r2SCAN and r2SCAN+rVV10 run on AuSrBaAs (F-43m, no. 216) (remark: signs depend on the cell's orientation) finished: Pockels coefficient (r41) = 1.68 pm/V